Task: estimate the DFT (r2SCAN) result for palladium (space group Fm-3m) ([100] tensile deformation with full transverse and shear relaxation) (remark: a lower, probably false magnetic state was set aside).
Answer: initial modulus of elasticity 65 GPa